Computed values

| Crystal | System | Functional | Remark | Result |
|---|---|---|---|---|
| 4H-SiC:N (P63mc, [N] = 1.0×10²¹ cm⁻³, 2.08% of C sites) | ordered array of neutral impurities on quasi-cubic (k) sites, 4 nearest-neighbor Si, pure host's r2SCAN lattice, local symmetry 3m, spin-orbit coupling neglected | TASK on r2SCAN geometries | not checked against measurements; another form is close in energy, and other methods may prefer it | electron Fermi energy (E_F − E_c) with the donors replaced by host atoms and their electrons compensated by jellium 0.382 eV |
| tantalum-doped R3m InGaZnO4 with a dopant concentration of 3.1×10²¹ cm⁻³ (25% of the zinc sites) | periodically doped crystal, Ga and Zn segregated by layer, neutral dopants in a C_s configuration, cell held at the pristine r2SCAN size and shape, no spin-orbit interaction | TASK on r2SCAN geometries | not checked against measurements; another form is close in energy, and other methods may prefer it; dopant states pin the Fermi level, so the carrier count is an estimate | E_F − E_C (rigid-band approximation, undoped host at the same electron concentration) 2.359 eV; DOS(E_F) of the pristine host under equivalent rigid-band electron doping 4.5e+21 per eV per cm³ |
| antimony-doped SnO2 (P42/mnm) with [Sb_Sn] = 8.6×10²⁰ cm⁻³ (3.12% of that sublattice) | periodically doped with neutral impurities, r2SCAN cell parameters from before doping, excluding SOC | LAK on r2SCAN geometries | not checked against measurements | electron Fermi energy referenced to the conduction band edge 1.058 eV |
| Si3Ge (P-4m2) at a substitutional As doping level of 1.5×10²¹/cm³ (12.5% of Ge positions) | ordered alloy, neutral dopants in a periodic supercell, undoped r2SCAN lattice parameters, without SOC | r2SCAN meta-GGA | not checked against measurements; the sampled k-points may miss some valleys | electron Fermi energy (E_F − E_c) with the donors replaced by host atoms and their electrons compensated by jellium 0.534 eV |
| In2O3:Zr (Ia-3, [Zr] = 9.5×10²⁰ cm⁻³, 3.12% of In sites) | periodic neutral impurity centers of point group 2, first coordination shell of 6 O, pristine r2SCAN lattice vectors, non-SOC calculation | r2SCAN meta-GGA | not checked against measurements; another form is close in energy, and other methods may prefer it | E_F − E_C (rigid-band approximation, undoped host at the same electron concentration) 1.207 eV; DOS(E_F) of the pristine host under equivalent rigid-band electron doping 1.6e+21 per eV per cm³ |
| N-site-doped GaN (P63mc, [S]/([S]+[N]) = 2.78%, N_S = 1.2×10²¹ cm⁻³) | periodically doped with neutral impurities, r2SCAN cell parameters from before doping, excluding SOC | HSE06 on r2SCAN geometries | not checked against measurements | E_F − E_C (rigid-band approximation, undoped host at the same electron concentration) 1.329 eV; DOS(E_F) of the pristine host under equivalent rigid-band electron doping 2e+21 per eV per cm³ |
| Si:Sb (Fd-3m, [Sb] = 9.2×10²⁰ cm⁻³, 1.85% of Si sites) | periodically doped with neutral impurities, r2SCAN cell parameters from before doping, excluding SOC | HSE06 on r2SCAN geometries | not checked against measurements | E_F − E_C (rigid-band approximation, undoped host at the same electron concentration) 0.267 eV; DOS(E_F) of the pristine host under equivalent rigid-band electron doping 6.2e+21 per eV per cm³ |
| Si3Ge (P-4m2) at a substitutional Sb doping level of 1.5×10²¹/cm³ (4.17% of Si positions) | ordered alloy, periodic array of neutral dopants, site beside 2 Si and 2 Ge, at the undoped r2SCAN lattice, site symmetry mm2, no spin-orbit coupling | HSE06 on r2SCAN geometries | not checked against measurements; another form is close in energy, and other methods may prefer it; the sampled k-points may miss some valleys | electron Fermi energy (E_F − E_c) with the donors replaced by host atoms and their electrons compensated by jellium 0.549 eV |